Calculated properties

- B8 BaO, (10-10)-plane biaxial strain: +1%: HSE06 computed E_gap 3.8 eV; vs experiment: unstrained BaO (Fm-3m): band gap 4.2 eV (single crystal)
- Sc6AlGaSi4 in C2/m: WC computed E_gap 0.0 eV
- tetragonal BaZnAsF in P4/nmm, No. 129: PBEsol computed E_gap 0.2 eV
- monoclinic Ti6Al2InN3 in C2/m, No. 12: HSE06 computed E_gap 0.0 eV